Computed values

Formula, Symmetry, System, Method, Harmonic vibrational frequency shift on substituting ¹⁰B for the defect's ¹¹B [cm^-1]
wurtzite GaN, P63mc, "B on Ga's site next to a vacancy of N, charge +1, C3v symmetry, local vibrational mode: the highest of 5, 2-fold degenerate", DFT-r2SCAN, 30.4